Calculated properties

At the r²SCAN level, LiCuHfSe2S [Cmcm] shows a heavier-carrier mean m* of 0.59 m_0.
According to r²SCAN, orthorhombic calcium zirconium trioxide [Pnma] has a heavier-carrier mean m* of 2.71 m_0 and a heavier-to-lighter carrier mean effective mass ratio of 2.72.
According to r²SCAN, ordered Sr<sub>0.5</sub>Ca<sub>0.5</sub>TeO<sub>3</sub> [P2<sub>1</sub>/c] has a heavier-carrier mean m* of 1.78 m_0 and a heavier-to-lighter carrier mean effective mass ratio of 1.18.
According to r²SCAN, BaGaSbO [Pmc2<sub>1</sub>] has a heavier-carrier mean m* of 0.34 m_0.
At the r²SCAN+rVV10 level, BaSn<sub>3</sub>S<sub>4</sub> [R3m] shows a heavier-carrier mean m* of 0.45 m_0.
According to r²SCAN+rVV10, Sr<sub>3</sub>In<sub>2</sub>P<sub>4</sub> [Pnnm] has a heavier-carrier mean m* of 0.48 m_0.
At the r²SCAN level, LiAsTe2 [R-3m] shows a heavier-carrier mean m* of 0.34 m_0.
According to r²SCAN+rVV10, MgCuSn3P5 [C2] has a heavier-carrier mean m* of 0.42 m_0.
According to r²SCAN+rVV10, Mg<sub>2</sub>CdAs<sub>2</sub> [P3m1] has a heavier-carrier mean m* of 0.42 m_0.
According to r²SCAN+rVV10, NaCaIBr2 [C2/m] has a heavier-carrier mean m* of 15.91 m_0 and a heavier-to-lighter carrier mean effective mass ratio of 19.94.
According to r²SCAN+rVV10, Y<sub>6</sub>NiI<sub>10</sub> [P-1] has a heavier-carrier mean m* of 1.89 m_0.
According to r²SCAN+rVV10, beta-indium(II) selenide [P6<sub>3</sub>/mmc] has a heavier-carrier mean m* of 0.32 m_0.
At the r²SCAN level, KTl(SeH)<sub>2</sub> [I4/m] shows a heavier-carrier mean m* of 0.85 m_0.
According to r²SCAN+rVV10, Na<sub>2</sub>CuP [Cmcm] has a heavier-carrier mean m* of 0.72 m_0.
According to r²SCAN+rVV10, CuZnSn<sub>3</sub>P<sub>5</sub> [P2<sub>1</sub>] has a heavier-carrier mean m* of 0.45 m_0.
According to r²SCAN, SrCdZnP<sub>2</sub> [P2<sub>1</sub>/m] has a heavier-carrier mean m* of 0.40 m_0.